Crystal; Space group; Method; Result; experiment
NaLuPd6O8; No. 200; r2SCAN meta-GGA; volume 12 Å³/atom; -
sodium peroxide; No. 189; HSE06 hybrid DFT; formation energy -1.1 eV/atom; formation enthalpy -510.9 kJ/mol, or -1.324 eV/atom (298 K)